First-principles data

Compound & Case & Theory & Remark & Formation energy E^f[X^q] of the lowest-energy site, q = +2 [eV] & Formation energy E^f[X^q] of the lowest-energy site, q = 0 [eV] \\
\hline
an O vacancy in amorphous InGaZnO4 & 168-atom sample no. 1, Fermi level at the conduction band minimum, against ½O2 & r²SCAN & a learned potential made the glass; not checked against measurements & 1.87 & 2.58 \\